Computed values

OFR2 run on LiPd₅As (P4/mmm) finished: atomic volume = 15.1 Å³/atom
r²SCAN run on Mg₂Y₆Ga₃Si (I4mm), under biaxial strain of -1.6% in the (001) plane finished: atomic volume = 23.7 Å³/atom